Formula & Case & Method & Remark & Result \\
\hline
low-density a-InGaZnO4 (ρ = 5.53 g/cm³) & O atom (bonded to 1 In, 2 Ga and 1 Zn at 1.84 to 2.41 Å), non-defective cell, melt-quench realization 1 & r2SCAN with semicore states & such values missed their lab check; a learned potential made the glass & ¹⁷O quadrupole coupling constant (C_Q) -3.49 MHz \\
indium gallium oxide (amorphous, 2 In per 1 Ga) & O atom (bonded to 1 In and 2 Ga at 1.91 to 2.16 Å), non-defective cell, melt-quench realization 2 & r2SCAN with semicore states & such values missed their lab check; a learned potential made the glass & ¹⁷O quadrupole coupling constant (C_Q) 3.93 MHz \\
In-Ga-Zn oxide (amorphous, 3:1:1 metal atomic ratio) & O atom (bonded to 3 In and 1 Zn; 3.77 Å from the defect) at an O vacancy (charge +2; the missing O was bonded to 3 In; nearest metals In at 2.2 Å, In at 2.2 Å, In at 2.7 Å, In at 3.4 Å and In at 3.6 Å) & r2SCAN & such values missed their lab check; a learned potential made the glass; includes a lasting rearrangement of the glass & ¹⁷O quadrupole coupling constant (C_Q) -0.72 MHz; EFG asymmetry parameter η 0.68 \\
In-Ga-Zn oxide (amorphous, 10:1:1 metal atomic ratio) & O atom (bonded to 4 In; 3.87 Å from the defect) at an O vacancy (charge 0; the missing O was bonded to 2 In and 1 Ga; nearest metals In at 1.7 Å, In at 1.8 Å, Ga at 2.2 Å, In at 3.6 Å and Zn at 3.8 Å) & r2SCAN & such values missed their lab check; a learned potential made the glass; it may ionize in a larger cell & ¹⁷O quadrupole coupling constant (C_Q) 1.49 MHz; EFG asymmetry parameter η 0.35 \\